r²SCAN gives MnFe6Ge6 (space group Immm) an a of 5.018 Å, a lattice parameter b of 8.099 Å, a lattice parameter c of 8.700 Å, a ρ of 7.757 g/cm³ and a nearest-neighbor distance averaged over all atoms of 2.515 Å.